AlI adsorbed on Al/Ir-terminated IrAl(110) by r2SCAN+rVV10//rev-vdW-DF2 (remark: the same calculation in rev-vdW-DF2 missed its lab check on binding energies) → harmonic free energy of adsorption at 10 Pa (200 °C) -2.74 eV, harmonic free energy of adsorption at 10 Pa (300 °C) -2.49 eV, harmonic free energy of adsorption at 10 Pa (400 °C) -2.24 eV